First-principles data

Ac2Zr3O9 (P-3c1) by r2SCAN → density 6.82 g cm⁻³, energy relative to the most stable decomposition products 64 meV atom⁻¹, E_coh 7.25 eV/atom
NaBiTeO6 (P312) by r2SCAN → density 5.92 g cm⁻³, energy relative to the most stable decomposition products 84 meV atom⁻¹, E_coh 3.69 eV/atom
LaPS (P21/m, no. 11) by r2SCAN+rVV10 → density 4.84 g cm⁻³, energy relative to the most stable decomposition products -69 meV atom⁻¹, E_coh 5.54 eV/atom